PrRu2Ge2 (I4/mmm): calculated and measured properties

Lattice constant c
- calculated, DFT-PBEsol: 9.895 Å
- experiment: 10.022 Å (CeAl2Ga2 type)

Lattice constant a
- calculated, DFT-PBEsol: 4.228 Å
- experiment: 4.263 Å (CeAl2Ga2 type)